First-principles data

* a-In–Ga–Zn–O with cation ratio In:Ga:Zn = 3:2:1, H atom (of a hydroxyl; nearest O at 0.976 and 1.80 Å; its O has In at 2.12 Å (which has 6 O), In at 2.26 Å (6 O)) at interstitial H (charge +1; as a hydroxyl; nearest metals Ga at 2.5 Å, In at 2.6 Å, In at 2.7 Å, In at 2.8 Å and In at 2.8 Å): LAK on r²SCAN geometries (remark: such values missed their lab check, which had only other elements; a learned potential made the glass) electric quadrupole coupling constant C_Q of the ²H nucleus 0.252 MHz, EFG asymmetry parameter η 0.01
* europium-doped ZrO2 in the polar Pca2_1 phase, Eu on 6.25% of cation sites with compensating V_O on 1.56% of O sites, stress-free, one quasi-random Zr30Eu2O63 cell, uniform polarization reversal through the tetragonal structure: r²SCAN+rVV10 (remark: this method missed its lab check; real films switch at far lower fields) intrinsic E_c from the steepest slope of the path (forward) 7.1 MV/cm, intrinsic switching field from the maximum slope of the energy path, backward 5.1 MV/cm
* single adatom of Al at a step of type A (square microfacet) on Mg(0001): transition-state theory on r²SCAN+rVV10 (remark: this method missed its lab check on barriers; the adatom is metastable, as it's lower once it enters or rearranges the surface; only a scale, as the barrier is under 3 kT) terrace hopping rate per path at 25 °C 2e+11 s⁻¹, terrace hopping rate per path at 100 °C 3.3e+11 s⁻¹, terrace hopping rate per path at 250 °C 5.9e+11 s⁻¹, terrace hopping rate per path at 400 °C 8.1e+11 s⁻¹
* ZnInGaO4 (R3m, No. 160), phosphorus incorporated on the indium sublattice, ordered model, charge +2, no free-carrier scattering, 1e20 defects/cm³: PBEsol (partly with r²SCAN force constants) + T-matrix and Boltzmann transport (remark: the same calculation in r2SCAN missed its lab check on dopants that give free carriers; the defect's scattering is probably a little low; the real, disordered material conducts heat much less well) κ_L ∥ c at 300 K 14.0 W m⁻¹ K⁻¹